Simulation summary

Q: What does DFT-PBEsol give for CaPbTi2O6 in P4mm?
A: The lattice constant a is 3.851 Å, the lattice parameter c is 8.115 Å, the calculated density is 6.057 g/cm³ and the average nearest-neighbour interatomic distance is 1.994 Å.

Q: What does DFT (LDA) give for Li$_5$AgCl$_6$ (lithium silver chloride) in C2/m ((010) biaxial strain, ε = -2%)?
A: The lattice constant a is 18.26 Å, the b-axis lattice constant is 3.626 Å, the lattice parameter c is 6.081 Å, the calculated density is 3.106 g/cm³, the average nearest-neighbour interatomic distance is 2.463 Å and the shortest bond length from Cl to its first coordination sphere is 2.427 Å.

Q: What does DFT-PBEsol give for SnSi$_9$ (tin silicide) in I$\bar{4}$m2 (-0.5% [001] uniaxial strain)?
A: The lattice constant a is 3.923 Å, the lattice parameter c is 27.61 Å, the calculated density is 2.902 g/cm³, the average nearest-neighbour interatomic distance is 2.382 Å, the shortest bond length from Si to its first coordination sphere is 2.359 Å and the maximum distance from Si to its first-shell neighbors is 2.533 Å.

Task: estimate the rev-vdW-DF2 result for SnNbMoSe6 in P3m1 (at 4 GPa).
Answer: lattice constant a 3.515 Å, lattice parameter c 17.57 Å, calculated density 6.899 g/cm³, average nearest-neighbour interatomic distance 2.610 Å, shortest bond length from Sn to its first coordination sphere 2.649 Å and maximum distance from Sn to its first-shell neighbors 2.654 Å

Q: What does rev-vdW-DF2 give for WMoSe$_4$ (tungsten molybdenum selenide) in P$\bar{6}$m2 ((0001) biaxial strain, ε = +2%)?
A: The lattice constant a is 3.368 Å, the lattice parameter c is 12.94 Å, the calculated density is 7.781 g/cm³, the average nearest-neighbour interatomic distance is 2.556 Å, the shortest bond length from Mo to its first coordination sphere is 2.553 Å and the maximum distance from Mo to its first-shell neighbors is 2.553 Å.

Q: What does DFT-PBE give for Hf2Ti2CN3 in R3m (-1% biaxial strain in the (0001) plane)?
A: The lattice constant a is 3.112 Å, the lattice parameter c is 30.78 Å, the calculated density is 9.780 g/cm³, the average nearest-neighbour interatomic distance is 2.187 Å, the shortest bond length from C to its first coordination sphere is 2.155 Å and the maximum distance from C to its first-shell neighbors is 2.245 Å.

Q: What does DFT-PBEsol give for Cu$_2$Sr$_2$SiGe in Pmm2 ((001) biaxial strain, ε = +2%)?
A: The lattice constant a is 4.193 Å, the b-axis lattice constant is 4.699 Å, the lattice parameter c is 6.991 Å, the calculated density is 4.859 g/cm³, the average nearest-neighbour interatomic distance is 2.655 Å and the shortest bond length from Sr to its first coordination sphere is 3.247 Å.

Task: estimate the PBE+D3(BJ) result for Bi$_2$Sc$_2$As$_3$I$_3$ in C2/m.
Answer: lattice constant a 19.34 Å, b-axis lattice constant 3.990 Å, lattice parameter c 7.560 Å, calculated density 6.366 g/cm³, average nearest-neighbour interatomic distance 2.799 Å and cell angle beta (conventional cell) 95.25 °

Task: estimate the rev-vdW-DF2 result for SnGeSe$_2$ in Pmn2$_1$ ((010) biaxial strain, ε = +2.4%).
Answer: lattice constant a 4.134 Å, b-axis lattice constant 11.19 Å, lattice parameter c 4.552 Å, calculated density 5.509 g/cm³, average nearest-neighbour interatomic distance 2.679 Å and shortest bond length from Se to its first coordination sphere 2.577 Å

Q: What does DFT-PBE give for Ba$_2$Pd$_7$Hg$_3$O$_{14}$ (barium palladium mercury oxide) in C2/m (+1.2% [001] uniaxial strain)?
A: The lattice constant a is 10.72 Å, the b-axis lattice constant is 6.389 Å, the lattice parameter c is 11.11 Å, the calculated density is 8.058 g/cm³, the average nearest-neighbour interatomic distance is 2.095 Å and the shortest bond length from Hg to its first coordination sphere is 2.052 Å.

Q: What does DFT-PBEsol give for GaAlO$_3$ (gallium aluminum oxide) in Cm (-0.8% [001] uniaxial strain)?
A: The lattice constant a is 12.12 Å, the b-axis lattice constant is 2.980 Å, the lattice parameter c is 5.675 Å, the calculated density is 4.824 g/cm³, the average nearest-neighbour interatomic distance is 1.824 Å and the shortest bond length from Ga to its first coordination sphere is 1.822 Å.

Task: estimate the DFT-PBE result for Hf$_3$P$_2$Se$_2$S in Amm2.
Answer: lattice constant a 3.540 Å, b-axis lattice constant 12.58 Å, lattice parameter c 7.318 Å, calculated density 8.027 g/cm³, average nearest-neighbour interatomic distance 2.588 Å and shortest bond length from Se to its first coordination sphere 2.583 Å